Calculated properties

InGa3O6 (R3) by HSEsol (remark: doubtful: it includes the strain energy of another functional's geometry) => energy of mixing from In2O3 and Ga2O3 in the R-3c structure 24.23 meV/atom